B6 Mn1 Ti2 (R-3m) by PET-OMat-S (machine-learned potential) → arithmetic mean of the Voigt and Reuss shear moduli 198.3 GPa, polycrystalline Young's modulus (Hill) 470.8 GPa, elastic stiffness coefficient c11 589.2 GPa, elastic stiffness coefficient c12 128.9 GPa, elastic stiffness coefficient c13 115.1 GPa, elastic stiffness coefficient c33 400.7 GPa
Ba2 N1 Sb1 Zn1 (P4/mmm) by SevenNet-l3i5 (machine-learned potential) → arithmetic mean of the Voigt and Reuss shear moduli 15.83 GPa, polycrystalline Young's modulus (Hill) 41.48 GPa, elastic stiffness coefficient c11 62.04 GPa, elastic stiffness coefficient c12 10.60 GPa, elastic stiffness coefficient c13 23.17 GPa, elastic stiffness coefficient c33 107.5 GPa
Hf1 Ru1 Zn1 Zr1 (I4/mmm) by HISS → arithmetic mean of the Voigt and Reuss shear moduli 94.03 GPa, polycrystalline Young's modulus (Hill) 235.9 GPa, elastic stiffness coefficient c11 305.1 GPa, elastic stiffness coefficient c12 93.72 GPa, elastic stiffness coefficient c13 107.0 GPa, elastic stiffness coefficient c33 225.5 GPa
Br2 Cl1 I3 Li6 (P1) by GGA-PBEsol → arithmetic mean of the Voigt and Reuss shear moduli 5.87 GPa, polycrystalline Young's modulus (Hill) 15.96 GPa, highest phonon frequency at q = 0 for the cell used in the calculation 360.1 cm-1, mixing enthalpy with respect to Imm2 Li3BrI2 and Imm2 Li3BrCl2 6.132 meV/atom, VRH Poisson's ratio 0.359, polycrystalline longitudinal sound velocity 2.909 km s⁻¹
Br1 Cl5 In1 Sr2 Tl1 (P1) by GGA-PBEsol → arithmetic mean of the Voigt and Reuss shear moduli 5.79 GPa, polycrystalline Young's modulus (Hill) 15.81 GPa, highest phonon frequency at q = 0 for the cell used in the calculation 223.0 cm-1, mixing enthalpy with respect to R3 Sr2TlInBr6 and R3 Sr2TlInCl6 0.621 meV/atom, VRH Poisson's ratio 0.366, polycrystalline longitudinal sound velocity 2.710 km s⁻¹
Bi2 O1 Se2 (Cmc21) by SevenNet-l3i5 (machine-learned potential) → arithmetic mean of the Voigt and Reuss shear moduli 12.31 GPa, polycrystalline Young's modulus (Hill) 31.52 GPa, VRH Poisson's ratio 0.281, polycrystalline longitudinal sound velocity 2.269 km s⁻¹, isotropic aggregate V_S 1.252 km s⁻¹, θ_D from the mean sound velocity 142.0 K
Ag4 Au1 In1 (P3m1) by PET-OMAD-S (machine-learned potential) → arithmetic mean of the Voigt and Reuss shear moduli 27.76 GPa, polycrystalline Young's modulus (Hill) 76.59 GPa, elastic stiffness coefficient c11 139.2 GPa, elastic stiffness coefficient c12 100.4 GPa, elastic stiffness coefficient c13 79.45 GPa, elastic stiffness coefficient c33 154.9 GPa
As2 Co4 P2 S3 Se1 (P1) by PBE0-1/3 → arithmetic mean of the Voigt and Reuss shear moduli 132.9 GPa, polycrystalline Young's modulus (Hill) 304.8 GPa, highest phonon frequency at q = 0 for the cell used in the calculation 487.6 cm-1, mixing enthalpy with respect to R3 Co4P4SeS3 and R3 Co4As4SeS3 4.056 meV/atom, VRH Poisson's ratio 0.147, polycrystalline longitudinal sound velocity 7.213 km s⁻¹
Nb3Ru4Al (Cmmm) by SevenNet-0 (machine-learned potential) (remark: doubtful: it relaxed to a cell whose proportions differ from the given one's by over 8%) → arithmetic mean of the Voigt and Reuss shear moduli 34.16 GPa, polycrystalline Young's modulus (Hill) 97.54 GPa, VRH Poisson's ratio 0.427, polycrystalline longitudinal sound velocity 5.307 km s⁻¹, isotropic aggregate V_S 1.888 km s⁻¹, θ_D from the mean sound velocity 256.9 K
Ca1 O4 Zn3 (Pm-3m) by PET-OMAD-S (machine-learned potential) → arithmetic mean of the Voigt and Reuss shear moduli 83.43 GPa, polycrystalline Young's modulus (Hill) 213.6 GPa, highest phonon frequency at q = 0 for the cell used in the calculation 568.6 cm-1, VRH Poisson's ratio 0.280, polycrystalline longitudinal sound velocity 6.843 km s⁻¹, isotropic aggregate V_S 3.783 km s⁻¹
Ga1 In1 Mg5 (P4/mmm) by SevenNet-0 (machine-learned potential) → arithmetic mean of the Voigt and Reuss shear moduli 10.76 GPa, polycrystalline Young's modulus (Hill) 29.47 GPa, elastic stiffness coefficient c11 53.03 GPa, elastic stiffness coefficient c12 29.64 GPa, elastic stiffness coefficient c13 30.69 GPa, elastic stiffness coefficient c33 49.58 GPa
Ca2 Hg1 Rh2 (Immm) by PET-OMAD-S (machine-learned potential) → arithmetic mean of the Voigt and Reuss shear moduli 26.97 GPa, polycrystalline Young's modulus (Hill) 72.69 GPa, VRH Poisson's ratio 0.347, polycrystalline longitudinal sound velocity 3.873 km s⁻¹, isotropic aggregate V_S 1.873 km s⁻¹, θ_D from the mean sound velocity 227.1 K
TaMoRu4Rh2 (P4/mmm) by PET-OMat-S (machine-learned potential) → arithmetic mean of the Voigt and Reuss shear moduli 130.8 GPa, polycrystalline Young's modulus (Hill) 338.0 GPa, elastic stiffness coefficient c11 469.4 GPa, elastic stiffness coefficient c12 124.2 GPa, elastic stiffness coefficient c13 220.9 GPa, elastic stiffness coefficient c33 366.0 GPa
Ag2 Hg1 Si1 Te4 (Pmn21) by MACE-MPA-0 (machine-learned potential) → arithmetic mean of the Voigt and Reuss shear moduli 11.70 GPa, polycrystalline Young's modulus (Hill) 31.54 GPa, VRH Poisson's ratio 0.348, polycrystalline longitudinal sound velocity 2.880 km s⁻¹, isotropic aggregate V_S 1.392 km s⁻¹, θ_D from the mean sound velocity 145.5 K
Ca1 Cu2 S4 Si1 (I-42m) by PET-MAD-S 1.6 (machine-learned potential) → arithmetic mean of the Voigt and Reuss shear moduli 18.40 GPa, polycrystalline Young's modulus (Hill) 50.26 GPa, elastic stiffness coefficient c11 113.4 GPa, elastic stiffness coefficient c12 68.92 GPa, elastic stiffness coefficient c13 59.72 GPa, elastic stiffness coefficient c33 53.28 GPa
Cd2 Mg1 S2 Te1 (P3m1) by GGA-PBEsol → arithmetic mean of the Voigt and Reuss shear moduli 15.58 GPa, polycrystalline Young's modulus (Hill) 42.38 GPa, elastic stiffness coefficient c11 77.68 GPa, elastic stiffness coefficient c12 39.40 GPa, elastic stiffness coefficient c13 34.71 GPa, elastic stiffness coefficient c33 81.90 GPa
Nb1 V2 W5 (I4/mmm) by PET-OMAD-S (machine-learned potential) → arithmetic mean of the Voigt and Reuss shear moduli 85.56 GPa, polycrystalline Young's modulus (Hill) 230.1 GPa, elastic stiffness coefficient c11 366.3 GPa, elastic stiffness coefficient c12 186.4 GPa, elastic stiffness coefficient c13 187.0 GPa, elastic stiffness coefficient c33 370.7 GPa
Cl2 Se2 Th1 (C2/m) by MACE-MPA-0+D3(BJ) (machine-learned potential) → arithmetic mean of the Voigt and Reuss shear moduli 12.05 GPa, polycrystalline Young's modulus (Hill) 30.70 GPa, VRH Poisson's ratio 0.273
Al2 Ga3 Lu1 (P-3m1) by MACE-MPA-0 (machine-learned potential) → arithmetic mean of the Voigt and Reuss shear moduli 19.75 GPa, polycrystalline Young's modulus (Hill) 54.09 GPa, elastic stiffness coefficient c11 100.2 GPa, elastic stiffness coefficient c12 63.41 GPa, elastic stiffness coefficient c13 49.32 GPa, elastic stiffness coefficient c33 98.14 GPa
Fe1 Nb3 Rh2 (P4/mmm) by PET-OMat-S (machine-learned potential) → arithmetic mean of the Voigt and Reuss shear moduli 54.31 GPa, polycrystalline Young's modulus (Hill) 149.7 GPa, elastic stiffness coefficient c11 298.5 GPa, elastic stiffness coefficient c12 139.0 GPa, elastic stiffness coefficient c13 160.7 GPa, elastic stiffness coefficient c33 332.3 GPa
CdZn5S4Te2 (Cm) by GGA-PBEsol → arithmetic mean of the Voigt and Reuss shear moduli 26.10 GPa, polycrystalline Young's modulus (Hill) 68.78 GPa, VRH Poisson's ratio 0.318, polycrystalline longitudinal sound velocity 4.425 km s⁻¹, isotropic aggregate V_S 2.287 km s⁻¹
La1 Lu1 O8 Ta2 (C2) by SevenNet-l3i5 (machine-learned potential) → arithmetic mean of the Voigt and Reuss shear moduli 59.26 GPa, polycrystalline Young's modulus (Hill) 155.9 GPa, highest phonon frequency at q = 0 for the cell used in the calculation 786.3 cm-1, mixing enthalpy with respect to C2/c LuTaO4 and C2/c LaTaO4 21.76 meV/atom, VRH Poisson's ratio 0.316, polycrystalline longitudinal sound velocity 5.076 km s⁻¹
Hf1 Pt1 S8 Sn2 (C2/m) by GGA-PBEsol → arithmetic mean of the Voigt and Reuss shear moduli 26.63 GPa, polycrystalline Young's modulus (Hill) 65.66 GPa, VRH Poisson's ratio 0.233, polycrystalline longitudinal sound velocity 3.757 km s⁻¹, isotropic aggregate V_S 2.217 km s⁻¹
Al1 Ru6 Si1 (P4/mmm) by PET-OMat-S (machine-learned potential) → arithmetic mean of the Voigt and Reuss shear moduli 47.98 GPa, polycrystalline Young's modulus (Hill) 134.6 GPa, elastic stiffness coefficient c11 280.8 GPa, elastic stiffness coefficient c12 186.6 GPa, elastic stiffness coefficient c13 221.3 GPa, elastic stiffness coefficient c33 262.8 GPa
CaCu4Sn (F-43m) by GGA-PBEsol → arithmetic mean of the Voigt and Reuss shear moduli 52.98 GPa, polycrystalline Young's modulus (Hill) 135.7 GPa, elastic stiffness coefficient c11 158.4 GPa, elastic stiffness coefficient c12 75.10 GPa, elastic stiffness coefficient c44 62.22 GPa, VRH Poisson's ratio 0.280
F4 S3 Se1 Zn4 (P1) by GGA-PBEsol → arithmetic mean of the Voigt and Reuss shear moduli 9.87 GPa, polycrystalline Young's modulus (Hill) 24.46 GPa, highest phonon frequency at q = 0 for the cell used in the calculation 504.9 cm-1, mixing enthalpy with respect to C2 ZnSeF and C2 ZnSF 2.448 meV/atom, VRH Poisson's ratio 0.239, polycrystalline longitudinal sound velocity 2.861 km s⁻¹
LaScTe (P4/nmm) by GGA-PBEsol → arithmetic mean of the Voigt and Reuss shear moduli 32.15 GPa, polycrystalline Young's modulus (Hill) 83.45 GPa, elastic stiffness coefficient c11 100.3 GPa, elastic stiffness coefficient c12 71.62 GPa, elastic stiffness coefficient c13 37.80 GPa, elastic stiffness coefficient c33 124.8 GPa
Hf1 Mg2 Pt4 Zr1 (P4/mmm) by PET-MAD-S 1.6 (machine-learned potential) → arithmetic mean of the Voigt and Reuss shear moduli 18.52 GPa, polycrystalline Young's modulus (Hill) 53.27 GPa, elastic stiffness coefficient c11 183.4 GPa, elastic stiffness coefficient c12 105.6 GPa, elastic stiffness coefficient c13 139.2 GPa, elastic stiffness coefficient c33 153.5 GPa
C1 N5 Ti2 V4 (P3m1) by PET-OMat-S (machine-learned potential) → arithmetic mean of the Voigt and Reuss shear moduli 210.7 GPa, polycrystalline Young's modulus (Hill) 515.3 GPa, elastic stiffness coefficient c11 598.1 GPa, elastic stiffness coefficient c12 148.9 GPa, elastic stiffness coefficient c13 132.0 GPa, elastic stiffness coefficient c33 779.7 GPa
Bi1 I6 Li2 Na1 (R3) by PET-OMat-S (machine-learned potential) → arithmetic mean of the Voigt and Reuss shear moduli 6.56 GPa, polycrystalline Young's modulus (Hill) 17.12 GPa, elastic stiffness coefficient c11 24.12 GPa, elastic stiffness coefficient c12 10.65 GPa, elastic stiffness coefficient c13 9.39 GPa, elastic stiffness coefficient c33 24.15 GPa
Al1 Co1 Ni1 Ti1 (Pmmm) by PET-OMat-S (machine-learned potential) → arithmetic mean of the Voigt and Reuss shear moduli 58.43 GPa, polycrystalline Young's modulus (Hill) 155.7 GPa, VRH Poisson's ratio 0.332, polycrystalline longitudinal sound velocity 6.065 km s⁻¹, isotropic aggregate V_S 3.040 km s⁻¹, θ_D from the mean sound velocity 435.9 K
Ni2 Rh1 Ta1 (P4/mmm) by SevenNet-l3i5 (machine-learned potential) → arithmetic mean of the Voigt and Reuss shear moduli 65.62 GPa, polycrystalline Young's modulus (Hill) 180.3 GPa, elastic stiffness coefficient c11 329.4 GPa, elastic stiffness coefficient c12 209.3 GPa, elastic stiffness coefficient c13 196.7 GPa, elastic stiffness coefficient c33 289.3 GPa